Simulation summary

anatase-phase TiO$_{2}$/GeO$_{2}$ superlattice with (100) interfaces, repeating sequence of 3 then 1 cation planes, unstressed cell | HSE06 on r2SCAN+rVV10 geometries (remark: not checked against measurements) | energy relative to 0.75 anatase TiO2 + 0.25 rutile GeO2 74.3 meV per formula unit